Calculated properties

ωB97M-V//r2SCAN+rVV10 gives HfCp(NMe2)3 adsorbed on Si(111), with one H on each top Si atom (not dissociated, surface concentration 0.87E14 cm-2) (remark: not checked against measurements) an E_ads (negative for stable adsorption) of -0.70 eV. r2SCAN+rVV10 predicts that the reaction Zn-O + HF → Zn-F + H-O of one molecule with one Zn-O bond in InGaZnO4 glass (at one 2.08 Å bond picked as typical, with the attacked Zn bonded to 5 O, and the leaving O to 3 Zn and 1 In at angles of 86°, 110° and 116° to the bond, in the product) (remark: a learned potential made the glass; other bonds change too; the molecule falls apart with no barrier) has a distance between the attacked Zn and the leaving O of 2.92 Å, an internuclear distance r between the attacked zinc and the fluorine of the attacking molecule of 2.31 Å, a distance between the F of the molecule and the transferred H of 2.60 Å and a r(leaving O···transferred H) of 1.00 Å. ωB97M-V//ωB97X-D3(BJ) gives the gas-phase ion-pair formation e⁻ + OsOCl2 → OsOCl⁺ + Cl⁻ + e⁻ (remark: not checked against measurements; a ground state's spin is unsure) a thermochemical threshold at 0 K of 9.54 eV. LDA gives polar orthorhombic (Pca21) Hf0.5Zr0.5O2 with Cd on 3.12% of the cation sites and compensating vacancies on 1.56% of the O sites (stress-free, one quasi-random Zr16Hf15CdO63 cell, uniform polarization reversal through the tetragonal structure) (remark: not checked against measurements) a ferroelectric switching energy barrier of 44.0 meV per formula unit, a reaction energy of polarization switching, E_final − E_initial, without dopant rearrangement of 11.6 meV per formula unit and a Ps along c (ΔP/2) of 52.1 μC cm⁻². transition-state theory on rev-vdW-DF2//r2SCAN+rVV10 gives the reaction SiMe2(nOct)(NMe2) → C12H28NSi* + H* (by C-H scission; SiMe2(nOct)(NMe2) = (dimethylamino)dimethyl(octyl)silane) on pristine Ru(0001) (surface cell area 1.57 nm², p = 10 Pa) (remark: this method missed its lab check on sticking probabilities; assumes that the H is carried off; crowded by its periodic images) a base-10 logarithm of the per-site net rate in s⁻¹ at 150 °C, assuming no competing reactions of 4.2, a base-10 logarithm of the per-site net rate in s⁻¹ at 250 °C, assuming no competing reactions of 4.2, a base-10 logarithm of the per-site net rate in s⁻¹ at 350 °C, assuming no competing reactions of 4.2 and a base-10 logarithm of the per-site net rate in s⁻¹ at 450 °C, assuming no competing reactions of 4.1. B2GP-PLYP-D3(BJ)//ωB97X-D3(BJ) gives the gas-phase electron-impact dissociative ionization GeHI3 + e⁻ → H⁺ + GeI3 + 2e⁻ (remark: not checked against measurements) a thermochemical threshold at 0 K of 16.44 eV. r2SCAN+rVV10 predicts that Pca21-phase ZrO2 with tin on 3.12% of its cation sites and charge-uncompensated vacancies on 3.12% of its O sites (fully relaxed at zero stress, one Zr31SnO62 special quasirandom structure, uniform switching path that exchanges the polar and spacer layers) (remark: this method missed its lab check; real films switch at far lower fields) has an Ec,int from the path's maximum slope, forward direction of 8.3 MV/cm and an intrinsic Ec from the steepest slope of the path (backward) of 8.3 MV/cm. RPBE predicts that H2Se on an otherwise clean W(110) surface (coverage 0.88 per nm², reacted: split into Se (on W) and 2 × H (on W), 2 Se-H bonds opened) (remark: the same calculation in r2SCAN+rVV10 missed its lab check; other products may be lower) has a reactive chemisorption energy, gas-phase reference (negative = exothermic) of -4.30 eV.